Simulation summary

Task: estimate the r2SCAN meta-GGA result for a hydrogen interstitial defect (Hᵢ) in Tb-Ni-Zn compound TbNiZn (#189) (remark: 4f moments left out).
Answer: H binding energy (one added atom) 0.54 eV, effective volume of one added hydrogen atom 3.4 Å^3 and total magnetic moment of the cell with one extra H atom relative to the pristine cell 0.00 μ_B

Q: What does r2SCAN meta-GGA give for interstitial H in Ni25Si9 (P-3)?
A: The H binding energy (one added atom) is -0.08 eV, the effective volume of one added hydrogen atom is 1.8 Å^3 and the total magnetic moment of the cell with one extra H atom relative to the pristine cell is 0.00 μ_B.